Q: What does ωB97M-V/C-PCM//B3LYP-D4 give for the reaction of H3PO4 with WO2(OH)–OWO2OH (model compound for WO3) that cleaves the W–O linkage in aqueous solution (6 further explicit waters, etchant at 1 mol/L, a path on which the metal first binds the new group) (remark: this method missed its lab check; the vibrations don't confirm a saddle; includes the metal's uptake of water; the metal may hold too few waters; forms with a further bridge, which can be much lower, were left out)?
A: The Gibbs energy of the second transition state relative to the separated reactants (W-O breaks, 25 °C) is -44.2 kJ/mol.

Q: What does transition-state theory with Eckart tunneling on PBE0-D3(BJ)//ωB97X-D3(BJ) give for MoOCl3 + BCl3 → Mo(BCl2O)Cl4 (addition, gas phase) (remark: not checked against measurements; may be far slower at low pressure)?
A: The log10 of the rate constant in cm³ molecule⁻¹ s⁻¹ (100 °C, high-pressure limit) is -15.7, the log10 of the rate constant in cm³ molecule⁻¹ s⁻¹ (200 °C, high-pressure limit) is -15.6, the log10 of the rate constant in cm³ molecule⁻¹ s⁻¹ (300 °C, high-pressure limit) is -15.6 and the log10 of the rate constant in cm³ molecule⁻¹ s⁻¹ (400 °C, high-pressure limit) is -15.5.

Q: What does rev-vdW-DF2 give for Ru(acac)2(CO)2 adsorbed on Al-terminated RuAl(100) precovered with 11.2 H per nm² (1.61 nm² cell, acac: acetylacetonate)?
A: The net Bader charge on the adsorbate is -3.36 e, the work function change on adsorption is -0.53 eV and the highest harmonic wavenumber of the adsorbate is 3079 cm-1.

Task: estimate the LAK on r2SCAN geometries result for an H atom (neighbours Ga at 1.71 Å (which has 4 O), In at 2.04 Å (5 O), In at 2.34 Å (5 O); nearest O at 2.40 and 2.41 Å) at an O vacancy holding one H (charge +1; as H on metal; the missing O was bonded to 3 In and 1 Ga; nearest metals Ga at 1.9 Å, In at 2.1 Å, In at 2.3 Å, In at 2.7 Å and In at 3.6 Å) in a-InGaO (In:Ga = 1:2) (remark: such values missed their lab check, which had only other elements; a learned potential made the glass).
Answer: quadrupole coupling C_Q of ²H 0.045 MHz and field-gradient asymmetry η 0.67